According to DFT-r2SCAN, B7As3Sb4 (R3, No. 146) (-1.2% biaxial strain in the (0001) plane) has an average volume per atom of 15.8 Å^3/atom.
According to DFT (LDA), CaAg6Sn2 (P4/mmm, No. 123) has a calculated band gap Eg of 0.00 eV.
At the r2SCAN+rVV10 level, Ba2SnI6 (R-3m, No. 166) (on the lattice of Sr2SnI6) (remark: doubtful) shows a directionally averaged hole effective mass (harmonic mean) of 1.647 m_0.
According to DFT-r2SCAN, AgCuAuI2Br2 (Ama2, No. 40) has a volumetric mass density of 5.979 g/cm^3, a mean nearest-neighbour distance of 2.582 Å, an a-axis lattice constant of 8.199 Å, a b lattice parameter of 8.547 Å and a c of 12.40 Å.
According to r2SCAN+D3(BJ), HfTi2S6 (C2/m, No. 12) (on the lattice of HfZr2S6) has a calculated band gap Eg of 0.64 eV.
At the DFT (LDA) level, ordered ZnSe0.2Te0.8 (Cm, No. 8) (+3% uniaxial strain along [001]) shows an average volume per atom of 27.0 Å^3/atom.
At the HSEsol level, Y6Fe4AgAu (I4/mmm, No. 139) (remark: doubtful: it relaxed to a cell whose proportions differ from the given one's by over 8%) shows an electronic density of states near the Fermi level (within about 0.4 eV) of 0.574 states/eV per atom, a spin polarisation of the electronic states near the Fermi level of -11.01 % and a highest spin moment of any atom of 3.439 Bohr magnetons.
According to DFT-r2SCAN, BaSrIn4O8 (Pm, No. 6) has a directionally averaged hole effective mass (harmonic mean) of 1.483 m_0.
According to DFT-HSE06, AgBC4N4 (P-43m) (-0.8% biaxial strain in the (001) plane) has a calculated band gap Eg of 6.04 eV.
According to SCAN+rVV10, MgHg3S2TeSe (Pm) has a calculated band gap Eg of 0.00 eV.
According to DFT-r2SCAN, Sn4SSeTe2 (Cmmm, No. 65) has a formation energy per atom of -0.27 eV per atom.
According to DFT-r2SCAN, Au4SeS (R-3m) (remark: doubtful: it relaxed to a cell whose proportions differ from the given one's by over 8%) has a formation energy per atom of 0.23 eV per atom.